DFT (PBE) gives hexagonal close-packed titanium an electronic density of states near the Fermi level (within about 0.2 eV) of 1.106 states/eV per atom and a mean magnitude of the group velocity on the Fermi surface of 2.685 10⁵ m/s.

SevenNet-0+D3(BJ) (machine-learned potential) predicts that α-GaPO4 in P3121 (-0.75% biaxial strain in the (0001) plane) has a total energy per atom referenced to zero strain of 0.326 meV atom⁻¹ and a mean in-plane stress (negative in compression) of -0.544 GPa.

PBE+D3(BJ) gives HfZr2Se6 in C2/m (+2.4% uniaxial strain along [100]) an a-axis lattice constant of 19.82 Å, a cell length b of 3.724 Å, a c of 6.024 Å, a ρ of 6.234 g/cm3, an average nearest-neighbour interatomic distance of 2.681 Å and a minimum distance from Hf to its nearest neighbors of 2.669 Å.

DFT (PBEsol) gives MnP-type nickel monosilicide in Pnma (+1.6% (001) biaxial strain, out-of-plane dimension fixed) an average nearest-neighbour interatomic distance of 2.283 Å, a minimum distance from Si to its nearest neighbors of 2.283 Å and a maximum distance from Si to its first-shell neighbors of 2.709 Å.